{"compound": "I* on Al/Ir-terminated IrAl(110)", "method": "RPBE//rev-vdW-DF2", "remark": "the same calculation in rev-vdW-DF2 missed its lab check", "adsorption energy E_ads (negative = bound) [eV]": -2.33, "reaction energy of formation from gaseous HI and gaseous H2 [eV]": -1.30}
{"compound": "unpassivated clean GaAs(110) surface", "system": "reaction SiH4(g) → SiH3* + H* (dissociative adsorption; SiH3 goes to the As atom and H to the Ga atom) at two bonded surface atoms (bare Ga and bare As), 1.35 nm² cell", "method": "ωB97M-V//r2SCAN+rVV10", "remark": "r2SCAN+rVV10 missed its lab check on barriers; a lower path may exist", "Ea from the adsorbed state [eV]": 1.40, "apparent activation energy (TS relative to the separated reactants) [eV]": 1.02, "reverse reaction barrier [eV]": 1.74, "energetic span of the reaction path (largest rise from any state to a later one) [eV]": 1.40}
{"compound": "perovskite-type AgNbO3", "system": "stress-free, space group P21/c", "method": "DFT (PBEsol)", "remark": "not checked against measurements", "lowest non-acoustic phonon frequency at the gamma point (20-atom cell, LO-TO splitting omitted) [cm⁻¹]": 53, "Gamma-point frequency of the top optical branch (20-atom cell, nonanalytic term omitted) [cm⁻¹]": 864}
{"compound": "amorphous In-Ga-Zn oxide (In:Ga:Zn = 4:2:3)", "system": "In atom (bonded to 5 O; 3.88 Å from the defect) at interstitial H (charge -1; as a hydroxyl; nearest metals Zn at 2.5 Å, In at 2.5 Å, In at 2.5 Å, In at 2.7 Å and Zn at 2.9 Å)", "method": "HSE06 on r2SCAN geometries", "remark": "such values missed their lab check, which had only other elements; a learned potential made the glass; it may ionize in a larger cell; metals trap two of the electrons, and in HSE06 such forms are almost never as stable as charge +1", "¹¹⁵In NMR quadrupolar coupling parameter C_Q [MHz]": 232}